DFT results

r²SCAN run on Sc at the Σ5 (310)[001] symmetric tilt grain boundary in bcc Mo, substituting on the most open Mo site, one solute atom per 0.78 nm² (remark: this method missed its lab check) finished: energy change on moving the solute from a substitutional site in bulk Mo to the segregation site = -0.34 eV